When the gas-phase silylation ScCp2Cl + SiH4 → Sc(SiH3)Cp2 + HCl is calculated with ωB97X-D3(BJ), the Sc–Si internuclear separation for the new bond in the first-listed product is 2.69 angstrom, the Sc-Si Mayer BO (bond formed, product 1) is 0.87, the Sc Hirshfeld charge (first product) is 0.39 e, the new H–Cl bond length in the second product is 1.28 angstrom and the Mayer bond order of the new H-Cl bond in the second product is 0.99.
We ran ωB97X-D3(BJ) on the gas-phase silylation ScCl3 + SiHCl3 → Sc(SiCl3)Cl2 + HCl and found that its Sc–Si internuclear separation for the new bond in the first-listed product is 2.62 angstrom, its Sc-Si Mayer BO (bond formed, product 1) is 0.70, its Sc Hirshfeld charge (first product) is 0.49 e, its new H–Cl bond length in the second product is 1.28 angstrom and its Mayer bond order of the new H-Cl bond in the second product is 0.99.